Calculations on B20 NiSi (ε_[111] = -1.2%, uniaxial) with r2SCAN meta-GGA yield a density of states within about 0.2 eV of the Fermi level of 0.308 states/eV per atom, an energy relative to the unstrained cell of 1.094 meV/atom and a uniaxial stress, positive in tension of -2.408 GPa.
Calculations on Y2Si3 (Fdd2) (lattice parameters set to Sc2Si3 values) with HSE06 hybrid DFT yield a density of states within about 0.2 eV of the Fermi level of 0.278 states/eV per atom.
Calculations on Ni3Ge (P6_3/mmc) (ε_[1-100] = +2.4%, uniaxial) with DFT-LDA yield a density of states within about 0.2 eV of the Fermi level of 0.655 states/eV per atom, an energy relative to the unstrained cell of 4.604 meV/atom and a uniaxial stress, positive in tension of 5.719 GPa.
Calculations on Sc3As2S (Immm) with DFT (PBEsol) (remark: doubtful: the average over energy may be far from the value at the Fermi level itself, and can even change the other way) yield a density of states within about 0.2 eV of the Fermi level of 0.293 states/eV per atom.
With DFT-LDA, we obtain for Sn2GeSi (Pmm2) ((001) biaxial strain, ε = -0.75%) a density of states within about 0.2 eV of the Fermi level of 0.037 states/eV per atom, an energy relative to the unstrained cell of 0.983 meV/atom and a mean in-plane stress, positive in tension of -0.809 GPa.
With MS-PBEl, we obtain for Fe2CaSi2N (I4/mmm) a density of states within about 0.2 eV of the Fermi level of 0.229 states/eV per atom, a spin polarisation near the Fermi level of 4.49 % and a largest spin moment on one atom of 1.731 μB.
With r2SCAN meta-GGA, we obtain for Sc2AuO2 (I4/mmm) a density of states within about 0.2 eV of the Fermi level of 0.155 states/eV per atom, a Drude plasma energy (mean over directions) of 4.450 eV, a Drude plasma energy (in the basal plane) of 5.435 eV, a Drude plasma energy (along c) of 0.576 eV, a resistivity times mean free path, ρλ (mean over directions) of 20.97 10⁻¹⁶ Ω m² and a resistivity times mean free path, ρλ (in the basal plane) of 14.06 10⁻¹⁶ Ω m².
Calculations on NbHfSi2As2 (P4mm) with rev-vdW-DF2 yield a density of states within about 0.2 eV of the Fermi level of 0.266 states/eV per atom.
Calculations on NbTiC2 (R-3m) with DFT (PBEsol) yield a density of states within about 0.2 eV of the Fermi level of 0.311 states/eV per atom, a mean Fermi velocity of 6.214 10⁵ m/s, a Drude plasma energy (mean over directions) of 5.800 eV, a Drude plasma energy (in the basal plane) of 5.747 eV, a Drude plasma energy (along c) of 5.903 eV and a resistivity times mean free path, ρλ (mean over directions) of 9.841 10⁻¹⁶ Ω m².
With DFT (PBEsol), we obtain for GaZnHfMg (Pmmm) ((010) biaxial strain, ε = +2.25%) a density of states within about 0.2 eV of the Fermi level of 0.341 states/eV per atom, a mean Fermi velocity of 6.121 10⁵ m/s, an energy relative to the unstrained cell of 9.360 meV/atom and a mean in-plane stress, positive in tension of 3.733 GPa.
Calculations on Mg5ZnSe (P4/mmm) with DFT-LDA yield a density of states within about 0.2 eV of the Fermi level of 0.312 states/eV per atom.
With r2SCAN meta-GGA, we obtain for Ga2TeSe (P4mm) a density of states within about 0.2 eV of the Fermi level of 0.332 states/eV per atom, a mean Fermi velocity of 9.759 10⁵ m/s, a Drude plasma energy (mean over directions) of 6.266 eV, a Drude plasma energy (in the basal plane) of 7.540 eV, a Drude plasma energy (along c) of 2.027 eV and a resistivity times mean free path, ρλ (mean over directions) of 13.55 10⁻¹⁶ Ω m².
Calculations on Zn3CuTe4 (P-43m) ((110) biaxial strain, ε = -1%) with DFT (PBEsol) yield a density of states within about 0.2 eV of the Fermi level of 0.458 states/eV per atom, an energy relative to the unstrained cell of 1.331 meV/atom and a mean in-plane stress, positive in tension of -0.830 GPa.
Calculations on CaBa3 (P4/mmm) (lattice parameters set to Ba3Sr values) with HSE06 hybrid DFT (remark: doubtful: the average over energy may be far from the value at the Fermi level itself, and can even change the other way) yield a density of states within about 0.2 eV of the Fermi level of 1.271 states/eV per atom.
With DFT (PBEsol), we obtain for Hf2Ge (I4/mcm) (+4.5% uniaxial strain along [100]) (remark: doubtful) a density of states within about 0.2 eV of the Fermi level of 0.372 states/eV per atom.
Calculations on HgZn3S3Te (Pmm2) with PBEsol+D3(BJ) yield a density of states within about 0.2 eV of the Fermi level of 0.028 states/eV per atom.
Calculations on Pd3Mo (I4/mmm) with SCAN+rVV10 yield a density of states within about 0.2 eV of the Fermi level of 0.677 states/eV per atom and a mean Fermi velocity of 4.179 10⁵ m/s.
Calculations on CuIrSc2 (Fm-3m) (+2.4% (110) biaxial strain, out-of-plane dimension fixed) with MGGAC yield a density of states within about 0.2 eV of the Fermi level of 0.561 states/eV per atom and a mean Fermi velocity of 4.845 10⁵ m/s.
Calculations on Ti2VSi2 (P4/mbm) (+0.5% uniaxial strain along [110]) with DFT (PBEsol) yield a density of states within about 0.2 eV of the Fermi level of 0.542 states/eV per atom, an energy relative to the unstrained cell of 0.306 meV/atom and a uniaxial stress, positive in tension of 1.359 GPa.
With DFT (PBEsol), we obtain for Ga2AlPd2Y (P-3m1) a density of states within about 0.2 eV of the Fermi level of 0.478 states/eV per atom, a shear modulus (Hill average) of 38.57 GPa, a Young's modulus (Hill average) of 103.4 GPa, an elastic constant C11 of 204.4 GPa, an elastic constant C12 of 94.08 GPa and an elastic constant C13 of 71.93 GPa.
With vdW-DF-C09, we obtain for NbMoSi4 (C2/m) a density of states within about 0.2 eV of the Fermi level of 0.284 states/eV per atom.
Calculations on L12 Ni3Sn (Pm-3m) (+3% biaxial strain in the (001) plane) with HSE06 hybrid DFT yield a density of states within about 0.2 eV of the Fermi level of 0.384 states/eV per atom, a mean Fermi velocity of 2.409 10⁵ m/s, an energy relative to the unstrained cell of 16.17 meV/atom and a mean in-plane stress, positive in tension of 6.328 GPa.
Calculations on SnGe (Pmma) (P = 4 GPa) with DFT (PBEsol) yield a density of states within about 0.2 eV of the Fermi level of 0.075 states/eV per atom.
With DFT-LDA, we obtain for Hf3ZrN4 (I4/mmm) a density of states within about 0.2 eV of the Fermi level of 0.306 states/eV per atom.
Calculations on HfS (P6_3/mmc) with AM05+SOC yield a density of states within about 0.2 eV of the Fermi level of 0.272 states/eV per atom and a mean Fermi velocity of 4.729 10⁵ m/s.
With r2SCAN meta-GGA, we obtain for InAlSb2 (Cmmm) (remark: doubtful) a density of states within about 0.2 eV of the Fermi level of 0.431 states/eV per atom and a mean Fermi velocity of 8.418 10⁵ m/s.
With MS2, we obtain for In2Cu (Fm-3m) a density of states within about 0.2 eV of the Fermi level of 0.318 states/eV per atom and a mean Fermi velocity of 12.93 10⁵ m/s.
With DFT (PBEsol), we obtain for Al3Ru2 (I4/mmm) a density of states within about 0.2 eV of the Fermi level of 0.276 states/eV per atom, a Drude plasma energy (mean over directions) of 4.329 eV, a Drude plasma energy (in the basal plane) of 4.851 eV, a Drude plasma energy (along c) of 3.026 eV, a resistivity times mean free path, ρλ (mean over directions) of 16.69 10⁻¹⁶ Ω m² and a resistivity times mean free path, ρλ (in the basal plane) of 13.64 10⁻¹⁶ Ω m².
With revTPSS, we obtain for NiCaPN (P4/nmm) a density of states within about 0.2 eV of the Fermi level of 0.392 states/eV per atom.
With DFT-LDA, we obtain for Ga3AlN2P2 (R3m) a density of states within about 0.2 eV of the Fermi level of 0.080 states/eV per atom.
With PBEsol+SOC, we obtain for Co2La2GeSi (P4mm) a density of states within about 0.2 eV of the Fermi level of 0.586 states/eV per atom, a largest spin moment on one atom of 0.492 μB and a largest orbital moment on one atom, in size of 0.022 μB.
With r2SCAN+rVV10, we obtain for fluorite-type CoSi2 (Fm-3m) ((111) biaxial strain, ε = -1%) a density of states within about 0.2 eV of the Fermi level of 0.320 states/eV per atom, a mean Fermi velocity of 7.841 10⁵ m/s, a Drude plasma energy (mean over directions) of 6.632 eV, a Drude plasma energy (in the basal plane) of 6.662 eV, a Drude plasma energy (along c) of 6.570 eV and a resistivity times mean free path, ρλ (mean over directions) of 9.239 10⁻¹⁶ Ω m². As measured, unstrained CoSi2 (Fm-3m) has a plasma energy of 5.8 eV (optical).